| Crystal | Case | Functional | HOMO eigenvalue [eV] | Lowest virtual orbital energy ε_L (possibly a diffuse state) [eV] | Continuum solvation energy [kJ mol⁻¹] | μ about the COM [D] |
|---|---|---|---|---|---|---|
| aqueous [FeCl5(H2O)]²⁻ ion | oct., spin mult. 6 | ωB97M-V/SMD//B3LYP-D4 with no outer waters | -8.943 | -0.834 | -701.3 | 4.84 |